Compound	Case	Method	Remark	Common logarithm of that cell's permeation coefficient in mol/(m s Pa) for a dilute gas at 200 °C	Common logarithm of that cell's permeation coefficient in mol/(m s Pa) for a dilute gas at 400 °C
OSG network (SiCOH) of composition Si22C22O33H66 with as many CH3 groups as silicon atoms	one H2O molecule, at the bottleneck in one periodic cell, closest contact 1.94 Å between H of the gas and O of the glass, opening centred 1.62 Å from the nearest atom of the undisturbed structure	transition-state theory on r²SCAN+rVV10	not checked against measurements; the glass is a bond-switching model; uncertain by an order of magnitude or more; a real film may be far more permeable	-13.9	-14.1